Computed values

| compound | case | functional | remark | result |
|---|---|---|---|---|
| reaction Rh(C2H4)2(acac)* + H* → Rh(C2H4)2* + Hacac* on Rh(100) | Hacac: acetylacetone (enol), acac: acetylacetonate | harmonic transition-state theory on RPBE//rev-vdW-DF2 | the saddle is only one stage's, and another may be higher; DFT didn't follow the whole path | common logarithm of the rate constant of the forward reaction in s⁻¹ per site, at 200 °C and unit coverages 3.3; common logarithm of the rate constant of the forward reaction in s⁻¹ per site, at 300 °C and unit coverages 5.2; common logarithm of the rate constant of the forward reaction in s⁻¹ per site, at 400 °C and unit coverages 6.5; lg(k_rev/s⁻¹) at 300 °C, site-normalised, unit coverages -2.7 |
| reaction Ir(C2H4)2(Cp)* + O* → Ir(cyclo[CCHCHCHCH])(C2H4)2* + OH* on Ir(211) precovered with 7.7 O per nm² | 1.82 nm² cell | harmonic transition-state theory on optB88-vdW//rev-vdW-DF2 | the same calculation in rev-vdW-DF2 missed its lab check on clean surfaces' barriers; the barrier may be too high, as the path starts above the reactants' lowest state; may be too fast, as any rise to the separated fragments isn't counted | common logarithm of the rate constant of the forward reaction in s⁻¹ per site, at 200 °C and unit coverages 1.1; common logarithm of the rate constant of the forward reaction in s⁻¹ per site, at 300 °C and unit coverages 3.2; common logarithm of the rate constant of the forward reaction in s⁻¹ per site, at 400 °C and unit coverages 4.6 |
| surface reaction CH3O_ads → CH3_ads + O_ads on RuAl(110), Al/Ru termination | - | harmonic transition-state theory on optB88-vdW//rev-vdW-DF2 | the same calculation in rev-vdW-DF2 missed its lab check on barriers | log10(k_1/s⁻¹), forward step, T = 200 °C 1.1; log10(k_1/s⁻¹), forward step, T = 300 °C 3.1; log10(k_1/s⁻¹), forward step, T = 400 °C 4.5; lg(k_rev/s⁻¹) at 300 °C, site-normalised, unit coverages -2.2 |
| reaction Ni(dmap)2* → Ni(dmap)* + dmap* on Ni/Si-terminated NiSi(111) precovered with 7.8 Ni per nm² | 1.54 nm² cell, dmap: 1-dimethylamino-2-propoxide | harmonic transition-state theory on r²SCAN+rVV10//rev-vdW-DF2 | the same calculation in rev-vdW-DF2 missed its lab check on clean surfaces' barriers; the barrier may be too high, as the path starts above the reactants' lowest state; DFT didn't follow the whole path; may be too fast, as any rise to the separated fragments isn't counted | log10(k_1/s⁻¹), forward step, T = 200 °C 10.1; log10(k_1/s⁻¹), forward step, T = 300 °C 10.6; log10(k_1/s⁻¹), forward step, T = 400 °C 10.9; log10 of the fraction of gas-phase collisions with the surface that lead to reaction at 300 °C 0.0 |
| reaction chd* → cyclo[CH2CHCHCHCHCH]* + H* on Si/Ti-terminated C54-TiSi2(131) (axes a < b < c) | chd: 1,3-cyclohexadiene | harmonic transition-state theory on RPBE//rev-vdW-DF2 | - | log10(k_1/s⁻¹), forward step, T = 200 °C 6.2; log10(k_1/s⁻¹), forward step, T = 300 °C 7.3; log10(k_1/s⁻¹), forward step, T = 400 °C 8.1; lg(k_rev/s⁻¹) at 300 °C, site-normalised, unit coverages 9.8; log10 of the fraction of gas-phase collisions with the surface that lead to reaction at 300 °C -7.1 |
| reaction Ru(cod)(CO)3* → Ru(cod)(CO)2* + CO* on Ru(0001) precovered with 10.1 H per nm² | 1.59 nm² cell, cod: 1,5-cyclooctadiene | harmonic transition-state theory on rev-vdW-DF2 | this method missed its lab check on clean surfaces' barriers; a bond is so stretched that an adsorbate may be little more than its pieces; a ligand is bound by another atom than usual; the search may have missed a lower arrangement of the layer; may be too fast, as any rise to the separated fragments isn't counted | log10(k_1/s⁻¹), forward step, T = 200 °C 12.3; log10(k_1/s⁻¹), forward step, T = 300 °C 12.4; log10(k_1/s⁻¹), forward step, T = 400 °C 12.5 |
| reaction Al(EtCp)* → Al* + (EtCp)* on Al-terminated Ni2Al3(10-11) | - | harmonic transition-state theory on r²SCAN+rVV10//rev-vdW-DF2 | the same calculation in rev-vdW-DF2 missed its lab check on barriers; DFT didn't follow the whole path | log10(k_1/s⁻¹), forward step, T = 200 °C 3.5; log10(k_1/s⁻¹), forward step, T = 300 °C 4.9; log10(k_1/s⁻¹), forward step, T = 400 °C 5.8; lg(k_rev/s⁻¹) at 300 °C, site-normalised, unit coverages -0.5; log10 of the fraction of gas-phase collisions with the surface that lead to reaction at 300 °C 0.0 |
| Al(CH3)2Cl* → Al(CH3)Cl* + CH3* over NiAl(110) terminated by Al and Ni, iPr-amd precoverage 1.2 nm⁻² | 1.64 nm² cell, iPr-amd: N,N'-diisopropylacetamidinate | harmonic transition-state theory on r²SCAN+rVV10//rev-vdW-DF2 | the same calculation in rev-vdW-DF2 missed its lab check on clean surfaces' barriers; the barrier may be too high, as the path starts above the reactants' lowest state; the saddle has no imaginary mode on a rigid slab; may be too fast, as any rise to the separated fragments isn't counted | log10(k_1/s⁻¹), forward step, T = 200 °C 9.1; log10(k_1/s⁻¹), forward step, T = 300 °C 9.8; log10(k_1/s⁻¹), forward step, T = 400 °C 10.2; log10 of the reactive sticking coefficient at 300 °C, neglecting site blocking by the layer 0.0 |